Compound	Space group	System	Functional	Density of states within about 0.4 eV of the Fermi level [states/eV per atom]
RhIn2	#140	neutral indium on the rhodium site (In(Rh)), 24-atom cell	HISS	0.349
Ti2Ga	#139	substitutional tin impurity at the gallium site (Sn(Ga)), 1 in 9	HSE06	0.479